Simulation summary

| formula | space group | system | method | remark | result |
|---|---|---|---|---|---|
| SnGeS2 | Cmcm | - | r2SCAN+rVV10 | - | V/N 27.0 Å^3/atom |
| TaLu2CsO6 | C2/m | - | r2SCANh | - | enthalpy of formation -3.28 eV/atom |
| MoO3 | P2/c | - | r2SCAN | - | K_0 34 GPa |
| AlSb | F-43m | (211) surface | r2SCAN+rVV10 | may be polar | specific surface energy 1.02 J/m^2 |
| CrNa4SbO6 | C2 | - | r2SCAN+U | - | V/N 11.2 Å^3/atom |
| (10-16) Ti4SiC3 MAX phase surface | - | - | r2SCAN | - | specific surface energy 2.85 J/m^2 |
| Pd4ZnAl3 | R3 | - | r2SCAN | - | shear modulus G 47 GPa; Young's modulus 128 GPa |
| Cu2BeSiSe4 | I-42m | - | HSE06 | - | computed E_g 1.71 eV |